SmMgPd in P-62m
functional: DFT-r2SCAN
resistivity rise at 300 K: 0.35 % per K
resistivity at 77 K: 13 μΩ cm
resistivity of 8nm wire along best of three axes at 300 K: 53 μΩ cm
current weighted mean free path at 300 K: 3.5 nm
Drude lifetime at 300 K: 7.3 fs
electronic thermal conductivity by Wiedemann Franz at 300 K: 12 W/(m K)